Ga4V2O9 [C2/m], gap: HSE06, wavelength: 589, thickness: 500 by an independent-particle absorption spectrum (r²SCAN+U, shifted to HSE06's gap) -> theoretical optical absorption edge minus bandgap 0.03 eV, optical constant n at 589 nm 1.96, birefringence Δn at 589 nm 0.061
Cu2LiSbS4 [I-42m], gap: HSE06, wavelength: 589, thickness: 500 by an independent-particle absorption spectrum (r²SCAN, shifted to HSE06's gap) -> theoretical optical absorption edge minus bandgap 0.02 eV, optical constant n at 589 nm 3.15, birefringence Δn at 589 nm 0.797
barium strontium oxide BaSr2O3 [P-3m1], gap: HSE06, wavelength: 589, thickness: 500 by an independent-particle absorption spectrum (r²SCAN, shifted to HSE06's gap) -> theoretical optical absorption edge minus bandgap 0.01 eV, optical constant n at 589 nm 1.90, birefringence Δn at 589 nm 0.002
thorium tantalum nitride ThTaN3 [Pnma], gap: HSE06, wavelength: 589, thickness: 500 by an independent-particle absorption spectrum (r²SCAN, shifted to HSE06's gap) -> theoretical optical absorption edge minus bandgap 0.21 eV, optical constant n at 589 nm 4.00, birefringence Δn at 589 nm 0.198
kanonaite (AlMnSiO5), gap: HSE06, wavelength: 589, thickness: 500 by an independent-particle absorption spectrum (r²SCAN+U, shifted to HSE06's gap) -> theoretical optical absorption edge minus bandgap 0.19 eV, optical constant n at 589 nm 1.77, birefringence Δn at 589 nm 0.128
potassium bismuth oxide KBiO2 [C2/c], gap: HSE06, wavelength: 589, thickness: 500 by an independent-particle absorption spectrum (r²SCAN, shifted to HSE06's gap) -> theoretical optical absorption edge minus bandgap 0.78 eV, optical constant n at 589 nm 2.06, birefringence Δn at 589 nm 0.193
MgSb2O6 [P4_2/mnm], gap: HSE06, wavelength: 589, thickness: 500 by an independent-particle absorption spectrum (r²SCAN, shifted to HSE06's gap) -> theoretical optical absorption edge minus bandgap 0.78 eV, optical constant n at 589 nm 1.91, birefringence Δn at 589 nm 0.078; vs lab value: refractive index = 1.885 (bystromite, at 589 nm)
Ag2GeS3 [Cmc2_1], gap: HSE06, wavelength: 589, thickness: 500 by an independent-particle absorption spectrum (r²SCAN, shifted to HSE06's gap) -> theoretical optical absorption edge minus bandgap 0.19 eV, optical constant n at 589 nm 2.95, birefringence Δn at 589 nm 0.156
strontium niobium oxide Sr3Nb2O8 [R-3m], gap: G0W0, wavelength: 589, thickness: 500 by an independent-particle absorption spectrum (r²SCAN, shifted to G0W0's gap) -> theoretical optical absorption edge minus bandgap 0.34 eV, optical constant n at 589 nm 1.88, birefringence Δn at 589 nm 0.025
In3GaP4 [P-43m], gap: HSE06, wavelength: 589, thickness: 500 by an independent-particle absorption spectrum (r²SCAN, shifted to HSE06's gap) -> theoretical optical absorption edge minus bandgap 0.04 eV, optical constant n at 589 nm 3.43, birefringence Δn at 589 nm 0.000
MgFe2Ti2Sn(PO4)6 [R3], gap: HSE06, wavelength: 589, thickness: 500 by an independent-particle absorption spectrum (r²SCAN+U, shifted to HSE06's gap) -> theoretical optical absorption edge minus bandgap 0.05 eV, optical constant n at 589 nm 1.94, birefringence Δn at 589 nm 0.081
Cu2MgSnS4 [I-42m], gap: HSE06, wavelength: 589, thickness: 500 by an independent-particle absorption spectrum (r²SCAN, shifted to HSE06's gap) -> theoretical optical absorption edge minus bandgap 0.03 eV, optical constant n at 589 nm 2.77, birefringence Δn at 589 nm 0.253